Calculated properties

| Formula | Symmetry | Method | Result |
|---|---|---|---|
| H1 Po1 Rb1 | Amm2 | r2SCAN+rVV10 | H-site V_zz 3.01 ×10²¹ V/m²; EFG asymmetry parameter η at the H site 0.00; abs(C_Q) for H 0.208 MHz; position of the highest-frequency peak in the hydrogen NQR spectrum 0.156 MHz; Po-site V_zz 171 ×10²¹ V/m²; EFG asymmetry parameter η at the Po site 0.06 |
| ScRuP | Pnma | DFT (r2SCAN) | Sc-site V_zz -1.73 ×10²¹ V/m²; EFG asymmetry parameter η at the Sc site 0.34; abs(C_Q) for Sc 9.22 MHz; position of the highest-frequency peak in the scandium NQR spectrum 1.95 MHz; Ru-site V_zz 5.87 ×10²¹ V/m²; EFG asymmetry parameter η at the Ru site 0.27 |
| Cs1 K1 O3 Te1 | P-3m1 | DFT (r2SCAN) | O-site V_zz 10.4 ×10²¹ V/m²; EFG asymmetry parameter η at the O site 0.10; abs(C_Q) for O 6.46 MHz; position of the highest-frequency peak in the oxygen NQR spectrum 1.93 MHz |
| Cu1 Hf4 Ir3 | Pmm2 | DFT (r2SCAN) | Cu-site V_zz 4.98 ×10²¹ V/m²; EFG asymmetry parameter η at the Cu site 0.04; abs(C_Q) for Cu 26.5 MHz; position of the highest-frequency peak in the copper NQR spectrum 13.2 MHz |
| Bi1 Ca1 O6 Y2 | R3 | DFT (r2SCAN) | Ca-site V_zz 1.79 ×10²¹ V/m²; EFG asymmetry parameter η at the Ca site 0.00; abs(C_Q) for Ca 1.77 MHz; position of the highest-frequency peak in the calcium NQR spectrum 0.379 MHz; Bi-site V_zz -2.85 ×10²¹ V/m²; EFG asymmetry parameter η at the Bi site 0.00 |
| Ag1 Au1 La1 | Pmma | DFT (r2SCAN) | La-site V_zz 4.27 ×10²¹ V/m²; EFG asymmetry parameter η at the La site 0.42; abs(C_Q) for La 21.3 MHz; position of the highest-frequency peak in the lanthanum NQR spectrum 4.48 MHz; Ag-site V_zz 11.7 ×10²¹ V/m²; EFG asymmetry parameter η at the Ag site 0.35 |
| Cd1 O3 S1 | P21/c | DFT (r2SCAN) | Cd-site V_zz 6.05 ×10²¹ V/m²; EFG asymmetry parameter η at the Cd site 0.94; S-site V_zz -20.4 ×10²¹ V/m²; EFG asymmetry parameter η at the S site 0.03; abs(C_Q) for S 34.2 MHz; position of the highest-frequency peak in the sulfur NQR spectrum 17.1 MHz |
| CaLaNiRh | Amm2 | DFT (r2SCAN) | Ca-site V_zz 1.57 ×10²¹ V/m²; EFG asymmetry parameter η at the Ca site 0.47; abs(C_Q) for Ca 1.55 MHz; position of the highest-frequency peak in the calcium NQR spectrum 0.325 MHz; La-site V_zz -2.46 ×10²¹ V/m²; EFG asymmetry parameter η at the La site 0.35 |